Simulation summary

[PET-OMat-S (machine-learned potential)] ordered Sn₀.₄Ge₀.₆ [Cm, No. 8], Bi-for-Sn substitution (site 1 of 4), 1 of 12 replaced: substitution energy = 0.58 eV
[r2SCAN meta-GGA] hexagonal O₃Y₂ [P3̄m1, No. 164], Nb-for-Y substitution, 1 of 18 replaced: substitution energy = 4.67 eV
[SevenNet-l3i5 (machine-learned potential)] B-type O₃Sc₂ [C2/m, No. 12], Ru-for-Sc substitution (site 2 of 3), 1 of 12 replaced: substitution energy = 7.93 eV
[r²SCAN+rVV10] TiAl2 [Cmmm], Li substituting for Al (site 1 of 3), 1 in 24 (remark: doubtful: it includes the strain energy of another functional's geometry): substitution energy = 0.84 eV